| Crystal | Space group | Case | Theory | Remark | Result |
|---|---|---|---|---|---|
| V_O at a (10-10) 180° domain wall in wurtzite ZnO | - | IDB* boundary (zigzag), defect carrying charge +2, sheet density of one defect per 101 Å², wall translated with a flat profile | LDA on r2SCAN+rVV10 geometries | not checked against measurements; uncorrected for its images' field, which can attract the wall | barrier for the wall to step through the defect (easier direction) 0.901 eV; barrier for the wall to step through the defect (harder direction) 1.397 eV; highest overall climb for the wall to pass the defect (easier direction) 1.874 eV; highest overall climb for the wall to pass the defect (harder direction) 1.969 eV |
| Hf₀.₅Zr₀.₅O₂, polar orthorhombic Pca21 structure, O sublattice 6.25% vacant with no charge compensation | - | fully relaxed, one Hf₁₆Zr₁₆O₆₀ special quasirandom structure (SQS), single-domain, x_1 along the long axis and x_3 along P, with P referenced to fluorite | DFT-LDA | not checked against measurements | piezoelectric constant d33 -7.8 pm/V; piezoelectric constant d31 0.5 pm/V; piezoelectric constant d32 -1.7 pm/V; piezoelectric constant d15 -1.5 pm/V; piezoelectric constant d24 8.0 pm/V; piezoelectric constant d33,f of a clamped film (along c) -8.27 pm/V |
| (111) slab in vacuum with 5 cation layers cut from bulk rhombohedral HfO₂ (space group R3) | - | Miller indices based on a 5.1 × 5.1 × 5.1 Å unit cell, F⁻ adsorption on the positive face and F-for-O substitution on the negative face, 1 of each per 44 Å² surface cell | r2SCAN on r2SCAN+rVV10 geometries | not checked against measurements; it may have no barrier to the lower form; only metastable | surface energy (mean of both faces, relative to the crystal and free HF and H2O at 0 K) 0.6 J/m²; energy relative to the bulk monoclinic (P21/c) phase and free HF and H2O at 0 K 360.7 meV per cation; vacuum level at the polarization's positive face minus that at its negative face 0.55 eV |
| amorphous In-Zn oxide (In:Zn = 1:5) | - | O atom (bonded to 2 In and 1 Zn; to 3 In and 1 Zn without the defect; 2.91 Å from the defect) at an O vacancy (charge +2; the missing O was bonded to 3 In and 2 Zn; nearest metals In at 2.5 Å, In at 2.5 Å, Zn at 2.5 Å, In at 2.6 Å and Zn at 2.7 Å) | r2SCAN meta-GGA | not checked against measurements; a learned potential made the glass; without the cell's charged background, about 0.2 eV higher per unit of positive charge; with the core hole its sign may differ | initial-state O 1s binding-energy shift (relative to its element's mean in the defect-free film) -0.26 eV; initial-state O 1s binding-energy shift (relative to the same atom without the defect) -0.25 eV |
| Si–Si bond cleavage in Si(GeH₃)(SiH₃)(OH)-SiH₃ (SiGe cluster model) by H2O in aqueous solution | - | pure water, 3 explicit water molecules added, direct reaction, no adduct formed | LC-ωPBE-D3(BJ)/SMD//B3LYP-D4 | this method missed its lab check | Gibbs energy of the reactant complex relative to the separated reactants (25 °C) 10.0 kJ/mol; Gibbs energy of the first transition state relative to the separated reactants (Si-O forms, Si-Si breaks and H transfer, 25 °C) 122.9 kJ/mol; Gibbs energy of the intermediate relative to the separated reactants (with the bond broken and a new group on the center, 25 °C) 110.8 kJ/mol; Gibbs energy of the second transition state relative to the separated reactants (H transfer, 25 °C) 110.2 kJ/mol; Gibbs energy of the product complex relative to the separated reactants (25 °C) -64.5 kJ/mol |
| O vacancy near the interface of monoclinic HfO₂ with its (001) face on amorphous SiO₂ | - | 1.5 Å into the monoclinic HfO2 from interface 1, total charge 0, reaction: the O vacancy + H2 → 2 H on its cations | HISS | one path at one site in one model; the H2 is bound to the site; not checked against measurements | energy of the transition state relative to the neutral site alone and H2 in the gas -0.06 eV; energy of the final state relative to the neutral site alone and H2 in the gas -1.56 eV |
| amorphous TiO2 with 4.1 OH per nm² | - | HfCl4 adsorbed on a full inhibitor layer of trimethoxy(propyl)silane (bound by Si(nPr)(OMe)3 + H* → SiC5H13O2* + CH4O; 2.0 per nm²), 1.46 nm² cell | transition-state theory on r2SCAN+rVV10 | not checked against measurements; it binds more strongly between the inhibitors; one patch of a glass that a learned potential made; with estimated vibrations | Arrhenius activation energy of molecular desorption (250 °C) 1.43 eV; log10 of the prefactor of molecular desorption in s⁻¹ (250 °C) 18.5; log10 of the rate constant of molecular desorption in s⁻¹ (150 °C) 1.4; log10 of the rate constant of molecular desorption in s⁻¹ (250 °C) 4.7; log10 of the rate constant of molecular desorption in s⁻¹ (350 °C) 6.9 |
| amorphous SiO2 with 4.1 OH per nm² | - | reaction O-[C3H9Si]* + CoCp2 → O-Co(C5H5)* + [C3H9Si]C5H5 (CoCp2 = bis(cyclopentadienyl)cobalt) at a full inhibitor layer of (dimethylamino)trimethylsilane (bound by SiMe3(NMe2) + H* → SiC3H9* + C2H7N; 2.8 per nm²), less one molecule per cell,, 1.45 nm² cell, gas at 10 Pa | transition-state theory on optB88-vdW//r2SCAN+rVV10 | not checked against measurements; a structure isn't fully relaxed; from a constrained structure, not a true saddle; one patch of a glass that a learned potential made; the final products' energy is unknown; the slab has a lower form; with estimated vibrations | log10 of the net rate per site in s⁻¹, ignoring competing reactions (150 °C) -28.7; log10 of the net rate per site in s⁻¹, ignoring competing reactions (250 °C) -23.4; log10 of the net rate per site in s⁻¹, ignoring competing reactions (350 °C) -19.9 |
| gas-phase ion-pair formation e⁻ + MoOCl(NMe2) → MoCl(NMe2)⁺ + O⁻ + e⁻ | - | - | ωB97M-V//ωB97X-D3(BJ) | not checked against measurements; a ground state's spin is unsure | thermochemical threshold energy at 0 K 11.87 eV |
| reaction Mo((CH3)3CN)* → Mo* + (CH3)3CN* on Mo/N-terminated β-Mo2N(001) | - | - | r2SCAN+rVV10//rev-vdW-DF2 | this method puts whole depositions too far uphill; the program warned about an electronic state | reaction energy (each species adsorbed separately) 0.53 eV |
| Lu₃Pd₄ | R-3 | structure optimized with r2SCAN | r2SCAN meta-GGA | - | ballistic conductance per area (across the (0001) plane) 0.332 ×10¹⁵ S/m²; ballistic conductance per area (across the (10-10) plane) 0.336 ×10¹⁵ S/m²; ballistic conductance per area (across the (11-20) plane) 0.340 ×10¹⁵ S/m²; ballistic conductance per area (across the (10-11) plane) 0.335 ×10¹⁵ S/m² |
| RhAl | Pm-3m | Al–vacancy pair on the Rh sublattice | r2SCAN meta-GGA | this method missed its lab check on diffusion in compounds | migration barrier 3.67 eV; activation energy of diffusion, formation plus migration (stoichiometric crystal at 300 °C) 7.39 eV |
| gaseous CH3CCl3 | - | name: 1,1,1-trichloroethane | ωB97M-V//ωB97X-D3(BJ) | not checked against measurements | adiabatic ionization energy (the cation is in loosely held pieces) 10.56 eV; adiabatic electron affinity (the anion is in loosely held pieces) 0.84 eV |
| gas-phase dissociative electron attachment e⁻ + HfCl3(NEt2) → HfCl2(NEt2)⁻ + Cl | - | - | r2SCAN-D4//ωB97X-D3(BJ) | not checked against measurements | thermochemical threshold energy at 0 K 4.70 eV |
| the reaction CH3N(CH3)CH2C(CH3)(O)O* + O* → CH3N(CH2)CH2C(CH3)(O)O* + OH* on Cu(111) | - | - | harmonic transition-state theory on r2SCAN+rVV10//rev-vdW-DF2 | the same calculation in rev-vdW-DF2 missed its lab check on barriers | log10 of the forward rate constant in s⁻¹ (200 °C, per site at unit coverages) 3.1; log10 of the forward rate constant in s⁻¹ (300 °C, per site at unit coverages) 5.0; log10 of the forward rate constant in s⁻¹ (400 °C, per site at unit coverages) 6.4; log10 of the backward rate constant in s⁻¹ (300 °C, per site at unit coverages) 4.5 |
| gaseous GaHI | - | name: hydridoiodogallium | ωB97X-D3(BJ) | - | harmonic wavenumber (mode 1 of 3 in ascending order) 255 cm-1; harmonic wavenumber (mode 2 of 3 in ascending order) 519 cm-1; harmonic wavenumber (mode 3 of 3 in ascending order) 1813 cm-1 |
| Sn solute at the (11-21)[1-100] symmetrical tilt grain boundary in hcp Ru | - | replacing the least crowded ruthenium atom, one solute atom for every 0.84 nm² | r2SCAN meta-GGA | this method missed its lab check | segregation energy from a substitutional site in bulk Ru (negative if bound) -0.52 eV |
| amorphous InGaZnO4 (cooled at 3 K/ps) | - | hydroxyl's H at interstitial H (charge +1) | r2SCAN meta-GGA | such values missed their lab check, which had only other elements; a learned potential made the glass; some sites include a lasting rearrangement of the glass | size of the quadrupole coupling C_Q of ²H (mean over the 3 sites where its O is bonded to 1 In, 1 Ga and 1 Zn) 0.236 MHz; size of the quadrupole coupling C_Q of ²H (mean over the 3 sites where its O is bonded to 1 In and 1 Zn) 0.242 MHz; size of the quadrupole coupling C_Q of ²H (mean over the 4 sites where its O is bonded to 1 In and 2 Zn) 0.220 MHz |
| interstitial hydrogen in amorphous indium gallium zinc oxide (In:Ga:Zn = 1:2:1) | - | averaged over samples, EF at the CBM, relative to ½H₂ | HSE06 (relaxed in HSE06) | a learned potential made the glass; not checked against measurements | formation energy at the most stable site (charge +1) -0.84 eV; formation energy at the most stable site (charge -1, counting only the hydride at -1) 0.39 eV |
| interstitial H in amorphous Ga-Zn oxide (Ga:Zn = 2:1) | - | 168-atom sample no. 6 | r2SCAN + transition-state theory | a learned potential made the glass; the activation energy is too high, to judge by measurements | log10 of the defect's diffusivity in cm²/s (at 100 °C, Fermi level at the conduction band minimum, with trapping at charge -1) -18.4; log10 of the defect's diffusivity in cm²/s (at 200 °C, Fermi level at the conduction band minimum, with trapping at charge -1) -14.8; log10 of the defect's diffusivity in cm²/s (at 300 °C, Fermi level at the conduction band minimum, with trapping at charge -1) -12.4; log10 of the defect's diffusivity in cm²/s (at 400 °C, Fermi level at the conduction band minimum, with trapping at charge -1) -10.7 |
| gas-phase reaction ZnClBr → ZnBr + Cl | - | - | r2SCAN-D4//PBE0-D3(BJ) | - | bond dissociation enthalpy at 298 K 423.2 kJ/mol |
| amorphous mixed oxide of indium, gallium and zinc in the atomic proportions 5:1:3 | - | Ga atom (bonded to 4 O; 2.54 Å from the defect) at interstitial H (charge +1; as a hydroxyl; nearest metals Zn at 2.2 Å, Ga at 2.5 Å, In at 2.7 Å, In at 2.7 Å and In at 2.7 Å) | HSE06 on r2SCAN geometries | such values missed their lab check; a learned potential made the glass; the structure isn't a minimum in HSE06 | quadrupole coupling C_Q of ⁷¹Ga 23.4 MHz |
| isolated neutral K–Cd diatomic system | - | energetically lowest electronic state obtained | scalar-relativistic r2SCAN | - | highest occupied orbital energy (0.6 Å apart) -3.18 eV; highest occupied orbital energy (0.7 Å apart) -2.68 eV; highest occupied orbital energy (0.8 Å apart) -2.69 eV; highest occupied orbital energy (0.9 Å apart) -2.77 eV; highest occupied orbital energy (1 Å apart) -2.83 eV; highest occupied orbital energy (1.1 Å apart) -2.84 eV |
| m-ZrO₂ | - | Os-for-Zr substitution, overall spin moment 1 μB when the defect charge is -3, 0 μB when it is -4, metastable arrangement when it is -3 | r2SCAN meta-GGA | one charge is never the lowest (negative U) | mass-weighted displacement ΔQ between the charge states (-3/-4) 1.82 amu^½ Å; largest displacement of an atom between the charge states (-3/-4) 0.13 Å |
| gaseous SiH(NiPr2) | - | name: (diisopropylamido)hydridosilicon | ωB97X-D3(BJ) | - | Si-H distance (center to ligand) 1.528 Å; Si-N distance 1.706 Å; H-Si-N angle 97 degrees |
| H₃PO₄ + SiH(OH)₂(OSiH₃) → P(O)(OH)₂(OSiH(OH)₂) + SiH₃(OH) in water | - | 1 molar in pure water, molecules treated as undissociated, explicit solvent omitted | LC-ωPBE-D3(BJ)/SMD//B3LYP-D4 | checked against only a few measurements | Gibbs energy of reaction at 25 °C 11.7 kJ/mol |
| hydrolysis of the Ge–O bond in the GeO₂ cluster model GeCl₃-OGeH₃ by H2O in aqueous solution | - | associative pathway in pure water, 3 extra explicit H2O | ωB97M-V/SMD//B3LYP-D4 | this method missed its lab check; the vibrations don't confirm a saddle | Gibbs energy barrier at 25 °C (largest rise from the reactants or any minimum reached first) 39.3 kJ/mol; log10 of the Eyring rate per bond in s⁻¹ (25 °C, in pure water) 5.9 |
| pristine α-Al₂O₃(0001) | - | surface Al atom (bonded to 5 O; 0.7 Å below the adsorbate-free surface's top heavy atom) beside reacted InMe3 (split into CH3In (on O) and 2 × CH3 (on Al)), adsorbed at a surface density of 0.73 × 10¹⁴ per cm² | r2SCAN+rVV10 | other products may be lower | shortest bond length Al-O 1.72 Å; longest bond length Al-O 2.14 Å |
| anatase TiO2 with 1 Al for Ti and 1 V for Ti in 16 formula units | - | lowest arrangement found, stress-free, space group P1 | r2SCAN+rVV10 | not checked against measurements | effective coordination number of V 5.3; largest displacement of V from its ideal site 0.20 Å; mean bond length of Al 1.912 Å; shortest bond of Al 1.883 Å; effective coordination number of Al 5.9; largest displacement of Al from its ideal site 0.03 Å |
| β-Si₃N₄ | P6₃/m | H interstitial, overall spin moment 1 μB when the defect charge is 0, 0 μB when it is -1, metastable arrangement when it is 0 | HISS | one charge is never the lowest (negative U); such values missed their lab check | emission width at 0 K (electron capture at charge 0) 0.88 eV |
| dimer-reconstructed Si(100)-(2×1) surface with each dimer atom capped by one Cl | - | etch step (*Si)GeCl3 + HCl(g) → *SiH + GeCl4(g) (HCl breaking the last Ge-Si back bond; once the site has reacted with 2 Cl2; Ge in place of the reacting Si atom), 1.18 nm² surface cell | HSE06-D3(BJ)//r2SCAN+rVV10 with a ωB97M-V cluster correction | not checked against measurements; includes the strain of a crowded layer | adsorption energy before reaction (negative if bound) -0.22 eV; reaction energy (from the separated reactants to the separated products) -2.15 eV; reaction energy (from the separated reactants to the adsorbed products, before desorption) -2.49 eV; desorption energy of the gaseous product 0.34 eV |
| reaction Ni(dmap)2* → Ni(CH3N(CH2)CH2CH(CH3)O)(dmap)* + H* on Ni-terminated δ-Ni2Si(100) (axes b < a < c) | - | dmap: 1-dimethylamino-2-propoxide | harmonic transition-state theory on RPBE//rev-vdW-DF2 | - | log10 of the forward rate constant in s⁻¹ (200 °C) 1.2; log10 of the forward rate constant in s⁻¹ (300 °C) 3.3; log10 of the forward rate constant in s⁻¹ (400 °C) 4.7; log10 of the backward rate constant in s⁻¹ (300 °C, per site at unit coverages) 2.8; log10 of the reaction probability per collision from the gas (300 °C) -12.7 |